First-principles data

gas-phase dissociative ionization e⁻ + SiH(vinyl) → SiH⁺ + C2H3 + 2 e⁻; PBE0-D3(BJ)//ωB97X-D3(BJ) (remark: not checked against measurements); thermochemical threshold at 0 K 11.60 eV
amorphous SiO2 (low density), one Ar atom, in the ring of 9 Si and 9 O forming one cell's limiting constriction, whose centre lies 2.61 Å from the nearest atom of the undistorted network, shortest contact 2.83 Å for Ar···O; r2SCAN+rVV10 (remark: the glass is a bond-switching model); jump length across the barrier 4.5 Å; largest net host-atom displacement for the hop across the barrier 0.0 Å; single-hop migration barrier from the shallower site (coarser settings) 0.31 eV; E_TS − E(deeper site) for that single hop at coarser settings 0.31 eV